According to GFN1-xTB (tight binding), a neutral C antisite on the Si site (C_Si) (site 6 of 7) in Si7C in Cm (32-atom simulation cell) has a near-Fermi-level density of states (DOS, window half-width ≈ 0.4 eV) of 0.254 states/eV per atom.

According to B3LYP, a Cl atom occupying a Se lattice site (Cl_Se) in ZnAlInSe4 in I-4 (1-in-20 replacement) has a computed widest DOS gap near the Fermi level EF of 1.296 eV, a computed energy gap between occupied and unoccupied states of 1.144 eV, a total spin magnetic moment of the cell of 1 μ_B and a maximum local spin moment of 0.250 μ_B.

At the B3LYP level, the neutral H interstitial (H_i) in GeSi5 in P3m1 (24-atom simulation cell) (remark: doubtful: a missing or small moment may come from starting with too little spin, or none) shows a computed widest DOS gap near the Fermi level EF of 0.839 eV, a computed energy gap between occupied and unoccupied states of 0.000 eV, a total spin magnetic moment of the cell of 0.000 μ_B and a maximum local spin moment of 0.000 μ_B.

According to GGA-PBE, a neutral vacancy on the Nb sublattice (V_Nb) in NbWB4 in P-6m2 (48-atom simulation cell) has a near-Fermi-level density of states (DOS, window half-width ≈ 0.4 eV) of 0.236 states/eV per atom.